La2InO2 (space group I4/mmm), (001) slab; r2SCAN meta-GGA (remark: may be polar); surface energy: 0.93 J/m2
ThHfN2 (space group R-3m); r2SCAN meta-GGA; root-mean-square Fermi velocity: 6.89 10⁵ m/s; plasma frequency along a: 5.05 eV; plasma frequency along b: 5.05 eV; plasma frequency along c: 4.09 eV